DFT results

formula  method  remark  separation energy [J/m2]
Σ41 (910)[001] symmetric tilt grain boundary in bcc W  RPBE  not checked against measurements; may depend on the cell's size  5.72